Ta3Re3N (space group Fd-3m), (210) surface / r2SCAN meta-GGA / surface energy: 3.01 J/m2
pyrochlore Y<sub>2</sub>Pt<sub>2</sub>O<sub>7</sub>, (110) surface plane / r2SCAN meta-GGA / surface energy: 2.32 J/m2
TeSe<sub>2</sub> (space group C2, #5), (110) surface plane / r2SCAN meta-GGA / surface energy: 0.11 J/m2
Zr<sub>2</sub>BN (space group R-3m, #166), (01-18) surface plane / r2SCAN meta-GGA / surface energy: 1.79 J/m2